First-principles data

compound, symmetry, case, functional, remark, result
Ti2NiCoPd2Si2, "Pm, monoclinic", -, GGA-PBE, -, volume per atom 14 Å³ per atom
InGa3AlP5 (indium gallium aluminum phosphide), "R3m, rhombohedral", +2.25% biaxial strain parallel to (0001), HSE03, -, computed energy band gap 1.7 eV
HgCdAsI, "R3m, rhombohedral", +0.75% biaxial strain parallel to (11-20), GGA-PBEsol, -, elastic strain energy 0.404 meV atom⁻¹; direction-averaged in-plane stress σ_ip (positive for tension) 0.291 GPa
LaYPt4Ga4 intermetallic, "P4mm, tetragonal", +1% biaxial strain parallel to (001), GGA-PBE, doubtful, Fermi-level density of states 0.632 states/eV per atom
cubic spinel In2ZnO4, -, uniaxial [111] strain of +2%, GGA-PBE, -, volume per atom 13 Å³ per atom
Al4C2Sn, "R3m, rhombohedral", -, LDA, -, formation energy 0.1 eV atom⁻¹
YAlO3 (yttrium aluminum oxide), "R-3c, rhombohedral", -0.5% biaxial strain parallel to (0001), HSE06@PBE, -, computed energy band gap 7.1 eV
WTe2 (tungsten telluride), -, "freestanding sheet, uniaxially strained by -1.5% along a shortest lattice vector", GGA-PBE, -, VBM depth below vacuum 4.7 eV